Computed values

Ca2AgZn3Sn4 [C222, orthorhombic], Ge_Sn center (site 2 of 3), substituted fraction x = 1/12 by optB86b-vdW (remark: doubtful: it includes the strain energy of another functional's geometry) => energy of substitution 0.00 eV
Zr2TiSn2Se10 [P3m1, trigonal], Al_Sn center (site 1 of 2), substituted fraction x = 1/6 by PET-OMat-S+D3(BJ) (machine-learned potential) => energy of substitution -0.57 eV
SrCu2O4 [I41/a, tetragonal], Se_O center, substituted fraction x = 1/16 by MACE-MPA-0 (machine-learned potential) => energy of substitution 2.42 eV
MoP [P3m1, trigonal], Sr_Mo center, substituted fraction x = 1/18 by GGA-PBEsol (remark: doubtful) => energy of substitution 3.49 eV
InAl3P2As2 [P1], Sb substituting for P (next to 3 Al and 1 In), 1 in 12 by HSE06 hybrid DFT (remark: doubtful: it includes the strain energy of another functional's geometry) => energy of substitution 0.91 eV
WIr2In [P4/mmm], Ag substituting for In, 1 in 8 by r2SCAN meta-GGA => energy of substitution 0.13 eV
La4PtSeS2 [P2/m, monoclinic], I_Se center, substituted fraction x = 1/4 by optB88-vdW (remark: doubtful: it includes the strain energy of another functional's geometry) => energy of substitution 1.63 eV
BeP2 [C2/c, monoclinic], substitutional vanadium on the P site (site 1 of 5), substituted fraction x = 1/16 by DFT-LDA (remark: doubtful: it includes the strain energy of another functional's geometry) => energy of substitution 4.14 eV
CaRhP [P213, cubic], S_P center, substituted fraction x = 1/8 by GGA-PBEsol => energy of substitution -0.19 eV
BiAt [C2/m, monoclinic], P_Bi center (5-fold site), substituted fraction x = 1/12 by rVV10 => energy of substitution 1.27 eV
Ba2Au3Zn4Sn [C222, orthorhombic], Cu_Zn center (site 2 of 3), substituted fraction x = 1/12 by r2SCAN meta-GGA => energy of substitution 0.54 eV
Ba6Ni5O15 [R32, rhombohedral], Se_Ni center (site 2 of 3), substituted fraction x = 1/5 by HSE06 hybrid DFT (remark: doubtful: it includes the strain energy of another functional's geometry) => energy of substitution -0.81 eV
NbAs2 [C2/m, monoclinic], Zn_As center (8-fold site), substituted fraction x = 1/24 by r2SCAN+rVV10 => energy of substitution 2.27 eV
Ca2Pt4Al3Si [P-4m2, tetragonal], Sn_Al center (5-fold site), substituted fraction x = 1/12 by SevenNet-0 (machine-learned potential) => energy of substitution 0.56 eV
BaSe3 [Cmcm, orthorhombic], As_Se center (5-fold site), substituted fraction x = 1/24 by r2SCAN+D3(BJ)-ATM (remark: doubtful: it includes the strain energy of another functional's geometry) => energy of substitution 1.50 eV
Pb5Sn3Te8 [Cmmm, orthorhombic], Ge_Pb center (site 3 of 3), substituted fraction x = 1/10 by r2SCAN+rVV10 (remark: doubtful: the cells may differ in a second way, such as a distortion that only some of them made, so their differences needn't come from the stated change) => energy of substitution 1.11 eV